MgRh3Al2 (space group P-3m1, trigonal) by r2SCAN meta-GGA => interband ε_2 at 0.5 eV 18, interband ε_2 at 0.75 eV 18, interband ε_2 at 1 eV 19, interband ε_2 at 1.25 eV 21, interband ε_2 at 1.5 eV 22, interband ε_2 at 2 eV 17
Ti2PtAl (space group Immm) by r2SCAN meta-GGA => dip position in the reflection spectrum 660 nm, reflectance R(λ_dip) 50 %
Li2PtCl4 (space group P4/mmm, tetragonal) by r2SCAN meta-GGA => cohesive energy E_c including the spin-orbit interaction 3.19 eV per atom
Nb2Ni3Si (space group P63/mmc, hexagonal) by r2SCAN meta-GGA => unsigned quadrupole coupling constant (QCC) of Ni 3.56 MHz, highest Ni NQR frequency 1.83 MHz, main component V_zz of the EFG tensor at Si -0.60 ×10²¹ V/m², asymmetry parameter of the electric field gradient at Si 0.00
BaCa6Mg (space group R-3m) by r2SCAN meta-GGA => optical dielectric constant (real part, 633 nm) -9.0, ε″(633 nm) 5.6
Tl2CaPbO6 (space group R3, rhombohedral) by r2SCAN meta-GGA => m_e* 0.21 m_e
La8Ir5Ag (space group I-4) by r2SCAN meta-GGA => C16 -1.0 GPa
Tl2CuPu3O12 (space group C2/m) by r2SCAN meta-GGA => m_e* 4.00 m_e